Task: estimate the HISS result for substitutional Zr on the Sc site in a sheet of ScSe2 (site fraction 1/12).
Answer: conduction band minimum below the vacuum level 4.71 eV

Task: estimate the r²SCAN+SOC result for a neutral Si vacancy in IrRhCuSi (space group F-43m) (32-atom cell) (remark: doubtful: the average over energy may be far from the value at the Fermi level itself, and can even change the other way).
Answer: density of states within about 0.4 eV of the Fermi energy 0.662 states/eV per atom

Q: What does SevenNet-0 (machine-learned potential) give for Nb6Ni7 mu phase?
A: The cell volume per atom is 14.0 A^3/atom.

Q: What does hybrid DFT (HSE06) give for the LaOH (110) surface (space group F-43m) (t_film = 7.9 Å)?
A: The theoretical bandgap is 4.27 eV.